Calculated properties

formula; space group; method; E_form [eV/atom]
Ba3 S1 Se2; P-3m1; WC; -2.08
As2 Ga5 N2 P1; Cm; DFT-PBEsol; -0.23
Ag1 Pd2 Zn1; P4/mmm; DFT-PBEsol; -0.35
Mg3 Y2 Zr1; P4/mmm; PET-OMAD-S (machine-learned potential); -0.01